Simulation summary

compound & case & functional & remark & log10 of the uptake rate ratio of Mo(110) to SiO2 at 150 °C & log10 of the uptake rate ratio of Mo(110) to SiO2 at 250 °C & log10 of the uptake rate ratio of Mo(110) to SiO2 at 350 °C \\
\hline
bare Mo(110) versus amorphous SiO2 with 4.1 OH per nm² & initial uptake of Mo(CO)6 after the inhibitor benzotriazole (100 Pa; a layer with a one-molecule gap in each cell wherever it stays), precursor at 10 Pa & transition-state theory on optB88-vdW//r2SCAN+rVV10 (no better than guessing on published processes) & r2SCAN+rVV10 missed its lab check on sticking probabilities; first steps on ideal surfaces, not a film's selectivity; one patch of a glass that a learned potential made; the slab has a lower form; this approach missed its lab check on selectivity; uptake on Mo(110) may be too high; uptake on SiO2 may be too low & 7.1 & 9.5 & 8.5 \\